Calculated properties

intermediate, Ti-N cleavage in TiF3-NHTi(OH)3 by HCl (aq), oxidized Ti-nitride surface cluster model, 3 further explicit waters, etchant at 1 mol/L, its parts already together, a path on which the metal first binds the new group; at this point: with the bond whole and a new group other than water on the metal | ωB97M-V/SMD//B3LYP-D4 | Ti-N WBO (bond to leaving group) 0.44 | IAO atomic charge at the Ti centre 1.52 e | IAO-derived partial atomic charge on the N being displaced -0.91 e